First-principles data

rev-vdW-DF2 run on β-Si3N4(0001) with 6.0 NH2 and 6.0 NH per nm², band of the antisymmetric N-H stretch of weakly hydrogen-bonded NH2 bonded to Hf and Si (the higher in wavenumber of 2 such; one mode per cell) at the reacting site after the step N-H* + N-HfCl3* → (N)2HfCl2* + HCl (earlier: HfCl4 binds at N-H and loses Cl as HCl), 1.5 nm² cell (remark: such values missed their lab check in r2SCAN+rVV10; the product may have lower forms) finished: harmonic frequency = 3434 cm^-1
r2SCAN+rVV10 run on α-cristobalite SiO2(101) surface with 4.9 single silanol groups per nm², loss peak (mostly the O-H stretch of weakly hydrogen-bonded OH bonded to Si; the higher in wavenumber of 2 such) in the infrared difference spectrum (after less before, reacting groups only, field normal to the surface, 20 cm-1 line width) of the step O-H* + SiMe3Cl → O-SiMe2Cl* + CH4, 1.6 nm² cell (remark: such values missed their lab check in r2SCAN+rVV10; the product may have lower forms) finished: harmonic frequency = 3773 cm^-1
DFT-PBEsol run on otherwise H-covered Si(001)-2×1, band of the antisymmetric deformation of GeH3 bonded to Ge (mixed with the antisymmetric deformation of GeH3 bonded to Si; 2 modes per cell) at the reacting site after the step Ge2H6(g) → GeH3* + GeH3* (at the two atoms of one dimer (bare Si and bare Ge)), 2.4 nm² cell (remark: the product may have lower forms) finished: intensity-weighted band centre (harmonic) = 841 cm^-1
r2SCAN+rVV10 run on HfO2 (amorphous, surface OH: 6.7 nm⁻²), gain peak (mostly the O-H stretch of hydrogen-bonded OH bonded to two Hf; the higher in wavenumber of 2 such) in the infrared difference spectrum (after less before, reacting groups only, field normal to the surface, 20 cm-1 line width) of the step O-HfCl3* + H2O → O-HfCl2(OH)* + HCl (earlier: HfCl4 binds at O-H and loses Cl as HCl), 1.2 nm² cell (remark: such values missed their lab check in r2SCAN+rVV10; one small patch, and a learned potential made the glass; the product may have lower forms) finished: harmonic frequency = 3601 cm^-1